First-principles data

amorphous In-Ga-Zn oxide (In:Ga:Zn = 1:2:1), metal atom (of those within 4 Å) whose 1s level changes most at interstitial H (charge +1) | HSE06 on r²SCAN geometries (remark: such values missed their lab check, which had only other elements; a learned potential made the glass; some sites include a lasting rearrangement of the glass) | ¹¹⁵In NMR quadrupolar coupling magnitude abs(C_Q), averaged over 5 In sites 275 MHz | smallest absolute ¹¹⁵In quadrupole coupling constant C_Q among 5 sites where the atom is In 154 MHz | magnitude of the ¹¹⁵In NQCC C_Q, highest of 5 In-occupied sites 424 MHz | 1σ scatter of absolute ¹¹⁵In C_Q values over 5 sites occupied by In 110 MHz
amorphous mixed oxide of indium, gallium and zinc in the atomic proportions 4:2:3, metal with a share of the trapped electrons at interstitial H (charge -1; with two electrons trapped on metals) | LAK on r²SCAN geometries (remark: such values missed their lab check, which had only other elements; a learned potential made the glass; most sites may ionize in a larger cell; some sites include a lasting rearrangement of the glass; most sites are probably less stable than at charge +1) | ¹¹⁵In NMR quadrupolar coupling magnitude abs(C_Q), averaged over 28 In sites 267 MHz | smallest absolute ¹¹⁵In quadrupole coupling constant C_Q among 28 sites where the atom is In 83 MHz | magnitude of the ¹¹⁵In NQCC C_Q, highest of 28 In-occupied sites 429 MHz | 1σ scatter of absolute ¹¹⁵In C_Q values over 28 sites occupied by In 95 MHz | ¹¹⁵In NMR quadrupolar coupling magnitude abs(C_Q), averaged over the 8 sites with 3 In–O bonds each 338 MHz | ¹¹⁵In NMR quadrupolar coupling magnitude abs(C_Q), averaged over the 15 sites with 4 In–O bonds each 269 MHz
amorphous In-Ga-Zn oxide (In:Ga:Zn = 2:1:1), metal atom (of those within 4 Å) whose 1s level changes most at an O vacancy (charge +2) | HSE06 on r²SCAN geometries (remark: such values missed their lab check, which had only other elements; a learned potential made the glass; some sites include a lasting rearrangement of the glass) | ¹¹⁵In NMR quadrupolar coupling magnitude abs(C_Q), averaged over 13 In sites 319 MHz | smallest absolute ¹¹⁵In quadrupole coupling constant C_Q among 13 sites where the atom is In 173 MHz | magnitude of the ¹¹⁵In NQCC C_Q, highest of 13 In-occupied sites 492 MHz | 1σ scatter of absolute ¹¹⁵In C_Q values over 13 sites occupied by In 109 MHz | ¹¹⁵In NMR quadrupolar coupling magnitude abs(C_Q), averaged over the 6 sites with 4 In–O bonds each 342 MHz | ¹¹⁵In NMR quadrupolar coupling magnitude abs(C_Q), averaged over the 5 sites with 5 In–O bonds each 315 MHz
am-InGaZnO4, metal with a share of the trapped electrons at an O vacancy (charge 0) | LAK on r²SCAN geometries (remark: such values missed their lab check, which had only other elements; a learned potential made the glass; some sites may ionize in a larger cell; some sites include a lasting rearrangement of the glass) | ¹¹⁵In NMR quadrupolar coupling magnitude abs(C_Q), averaged over the 8 sites with 5 In–O bonds each 209 MHz
a-InZnO (In:Zn = 1:1), metal atom (of those within 4 Å) whose 1s level changes most at an O vacancy (charge +2) | HSE06 on r²SCAN geometries (remark: such values missed their lab check, which had only other elements; a learned potential made the glass; some sites aren't minima in HSE06; some sites include a lasting rearrangement of the glass) | ¹¹⁵In NMR quadrupolar coupling magnitude abs(C_Q), averaged over 7 In sites 278 MHz | smallest absolute ¹¹⁵In quadrupole coupling constant C_Q among 7 sites where the atom is In 186 MHz | magnitude of the ¹¹⁵In NQCC C_Q, highest of 7 In-occupied sites 421 MHz | 1σ scatter of absolute ¹¹⁵In C_Q values over 7 sites occupied by In 83 MHz
amorphous In-Ga-Zn oxide (In:Ga:Zn = 10:1:1), nearest metal to an H on metal at an O vacancy holding two H (charge +2) | LAK on r²SCAN geometries (remark: such values missed their lab check, which had only other elements; a learned potential made the glass) | ¹¹⁵In NMR quadrupolar coupling magnitude abs(C_Q), averaged over 4 In sites 172 MHz | smallest absolute ¹¹⁵In quadrupole coupling constant C_Q among 4 sites where the atom is In 62 MHz | magnitude of the ¹¹⁵In NQCC C_Q, highest of 4 In-occupied sites 286 MHz | 1σ scatter of absolute ¹¹⁵In C_Q values over 4 sites occupied by In 97 MHz
amorphous In2O3, nearest metal to an H on metal at an O vacancy holding one H (charge +1) | HSE06 on r²SCAN geometries (remark: such values missed their lab check, which had only other elements; a learned potential made the glass; some sites include a lasting rearrangement of the glass) | ¹¹⁵In NMR quadrupolar coupling magnitude abs(C_Q), averaged over 12 In sites 199 MHz | smallest absolute ¹¹⁵In quadrupole coupling constant C_Q among 12 sites where the atom is In 68 MHz | magnitude of the ¹¹⁵In NQCC C_Q, highest of 12 In-occupied sites 332 MHz | 1σ scatter of absolute ¹¹⁵In C_Q values over 12 sites occupied by In 79 MHz | size of the quadrupole coupling C_Q of ¹¹⁵In (mean over the 5 sites where it's bonded to 4 O and 1 H) 194 MHz | size of the quadrupole coupling C_Q of ¹¹⁵In (mean over the 7 sites where it's bonded to 5 O and 1 H) 202 MHz
a-InGaO (In:Ga = 1:1), metal with a share of the trapped electrons at an O vacancy (charge 0) | DFT (r2SCAN) (remark: such values missed their lab check, which had only other elements; a learned potential made the glass; some sites may ionize in a larger cell; some sites aren't minima in HSE06; some sites include a lasting rearrangement of the glass) | ¹¹⁵In NMR quadrupolar coupling magnitude abs(C_Q), averaged over 17 In sites 290 MHz | smallest absolute ¹¹⁵In quadrupole coupling constant C_Q among 17 sites where the atom is In 164 MHz | magnitude of the ¹¹⁵In NQCC C_Q, highest of 17 In-occupied sites 406 MHz | 1σ scatter of absolute ¹¹⁵In C_Q values over 17 sites occupied by In 64 MHz | ¹¹⁵In NMR quadrupolar coupling magnitude abs(C_Q), averaged over the 12 sites with 4 In–O bonds each 289 MHz | ¹¹⁵In NMR quadrupolar coupling magnitude abs(C_Q), averaged over the 3 sites with 5 In–O bonds each 274 MHz